Calculated properties

The (-111) surface of CaCO3 (No. 2) (2 O termination above O) was studied in r²SCAN, where its occupied surface-state energy relative to the VBM equals 0.16 eV and its direction-averaged surface stress (tensile positive) equals 0.9 N/m.
Within r²SCAN, the (100) surface of Ba2UO2(PO4)2 (C2/m) (ending in O over Ba) is found to have an occupied surface-state energy relative to the VBM of 0.35 eV and a direction-averaged surface stress (tensile positive) of 0.3 N/m.